Calculated properties

Sc6BeTe2 (scandium beryllium telluride) (space group P-62m, hexagonal) was studied in r2SCAN+rVV10, where its mean atomic volume equals 21.6 Å^3/atom.

The (001) face of Sc4SbTe4 (space group C2/m, monoclinic) was studied in r2SCAN+rVV10, where its specific surface energy equals 0.49 J m-2.